AgLaOS (102) on Ag₂O (110)
functional: r2SCAN+rVV10
interface separation energy: 1.53 J/m2
shortest distance across the interface: 2.41 angstrom
potential step due to the interface dipole: -0.51 eV